Simulation summary

Formula, Symmetry, Theory, Formation energy from the elements [eV atom⁻¹]
orthorhombic MoO6RbU, "Imma, no. 74", r2SCAN+U, -2.55
monoclinic Ni2Pd2Sb4Zr3, "Pm, no. 6", r2SCAN, -0.67